{"compound": "aqueous [ZrCl3(H2O)4]⁺ ion", "system": "pentagonal bipyramidal, singlet", "method": "ωB97M-V/SMD//B3LYP-D4 with no outer waters", "Zr IAO atomic charge [e]": 1.46, "average IAO charge per Cl ligand [e]": -0.46, "IAO charge per coordinated H2O (avg.) [e]": 0.23, "partial charge on the most positive H atom from intrinsic atomic orbital analysis [e]": 0.453}
{"compound": "[Zr(C2H4NO2)(OH)3(H2O)] (solvent: water)", "system": "distorted octahedral, singlet, ligand bound by 1 O on N and 1 carbonyl O, protonated at amide N; ligand, in any protonation state: acetohydroxamate", "method": "ωB97M-V/SMD//B3LYP-D4 with no outer waters", "Zr IAO atomic charge [e]": 1.70, "intrinsic atomic orbital charge on the acetohydroxamate ligand [e]": -0.41, "mean partial charge per coordinated hydroxide in the intrinsic atomic orbital basis [e]": -0.48, "IAO fragment charge of coordinated H2O [e]": 0.15, "partial charge on the most positive H atom from intrinsic atomic orbital analysis [e]": 0.432}
{"compound": "[ZrCl2(OH)2(H2O)2] (solvent: water)", "system": "distorted octahedral, singlet", "method": "ωB97M-V/SMD//B3LYP-D4 with no outer waters", "Zr IAO atomic charge [e]": 1.51, "average IAO charge per Cl ligand [e]": -0.54, "mean partial charge per coordinated hydroxide in the intrinsic atomic orbital basis [e]": -0.39, "IAO charge per coordinated H2O (avg.) [e]": 0.18, "partial charge on the most positive H atom from intrinsic atomic orbital analysis [e]": 0.443}
{"compound": "[ZrF(H2O)7]3+ in water", "system": "dodecahedral, singlet", "method": "ωB97M-V/SMD//B3LYP-D4 with no outer waters", "Zr IAO atomic charge [e]": 1.90, "intrinsic atomic orbital (IAO) partial charge of the F ligand [e]": -0.52, "IAO charge per coordinated H2O (avg.) [e]": 0.23, "partial charge on the most positive H atom from intrinsic atomic orbital analysis [e]": 0.454}
{"compound": "[ZrF3(OH)(H2O)4] (solvent: water)", "system": "dodecahedral, singlet", "method": "ωB97M-V/SMD//B3LYP-D4 with no outer waters", "Zr IAO atomic charge [e]": 1.80, "average IAO charge per F ligand [e]": -0.62, "IAO charge per coordinated H2O (avg.) [e]": 0.14, "q_IAO(OH ligand) [e]": -0.52, "partial charge on the most positive H atom from intrinsic atomic orbital analysis [e]": 0.429}
{"compound": "[Zr(C2H5O7P2)(OH)(H2O)4] (solvent: water)", "system": "dodecahedral, singlet, ligand bound by 3 phosphoryl O, protonated at alcohol O and phosphoryl O; ligand, in any protonation state: 1-hydroxyethane-1,1-diphosphonate", "method": "ωB97M-V/SMD//B3LYP-D4 with no outer waters", "Zr IAO atomic charge [e]": 1.72, "intrinsic atomic orbital charge on the 1-hydroxyethane-1,1-diphosphonate ligand [e]": -1.97, "q_IAO(OH ligand) [e]": -0.45, "IAO charge per coordinated H2O (avg.) [e]": 0.17, "partial charge on the most positive H atom from intrinsic atomic orbital analysis [e]": 0.438}
{"compound": "aqueous [ZrF3(H2O)5]⁺ ion", "system": "distorted square antiprismatic, singlet", "method": "ωB97M-V/SMD//B3LYP-D4 with no outer waters", "Zr IAO atomic charge [e]": 1.86, "average IAO charge per F ligand [e]": -0.57, "IAO charge per coordinated H2O (avg.) [e]": 0.17, "partial charge on the most positive H atom from intrinsic atomic orbital analysis [e]": 0.441}